Computed values

With r²SCAN, we obtain for the V(Ge)× defect in ordered Si₀.₅Ge₀.₅ (space group No. 15) (supercell of 32 atoms, under germanium-rich conditions) a formation energy of 1.9 eV.
Calculations on the V(N)× defect in In₃NPAs (space group No. 156) (24-site supercell, all Δμ = 0 relative to the elemental phases) with r²SCAN yield a formation energy of 0.3 eV.
With LAK, we obtain for the V(Ta)× defect (site 2 of 4) in Ta₅NbN₆ (space group No. 174) (36-site supercell, all Δμ = 0 relative to the elemental phases) (remark: doubtful: it includes the strain energy of another functional's geometry) a formation energy of 3.3 eV.
Calculations on the V(C)× defect (site 3 of 3) in Ti₈C₅ (space group No. 166) (supercell of 26 atoms, under carbon-rich conditions) with r²SCAN (remark: doubtful: it includes the strain energy of another functional's geometry) yield a formation energy of 2.3 eV.